## hexagonal Sc3In (P63/mmc)
r2SCAN results
DOS at EF: 0.77 per eV per atom

## Pd6Fe2V (#12)
r2SCAN results
DOS at EF: 0.74 per eV per atom

## AlZnZr3 (#63)
r2SCAN results
DOS at EF: 0.61 per eV per atom

## Pd2Au3Sn2 (C2/m)
r2SCAN results
DOS at EF: 0.26 per eV per atom